| Formula | Space group | Case | Method | Remark | Surface energy [J/m2] |
|---|---|---|---|---|---|
| MoRbPO5Cl(100) surface | P4/nmm, #129 | film thickness 9.7 Å | GGA-PBEsol | - | 0.4 |
| Mo2WTa(110) surface | P4/mmm, #123 | film thickness 6.7 Å | PET-MAD-S 1.6 (machine-learned potential) | - | 3.1 |
| Ir2BaAs2(100) surface | I4/mmm, #139 | film thickness 4.0 Å | GGA-PBEsol | - | 1.1 |
| Ga2InAs2Sb(100) surface | I-4m2, #119 | film thickness 8.4 Å | GGA-PBEsol | - | 0.6 |
| Al5CuRh6(010) surface | Cmmm, #65 | film thickness 6.3 Å | r2SCAN+D3(BJ)-ATM | - | 2.5 |
| Ir2TaYSb2(110) surface | Pmn21, #31 | film thickness 12.0 Å | PET-OMAD-S+D3(BJ) (machine-learned potential) | - | 2.4 |
| GaNi2La2(010) surface | C2/c, #15 | film thickness 11.0 Å | vdW-DF-C09 | doubtful: it includes the strain energy of another functional's geometry | 1.6 |
| Cu6NiPt(010) surface | C2/m, #12 | film thickness 5.5 Å | GGA-PBEsol | - | 2.0 |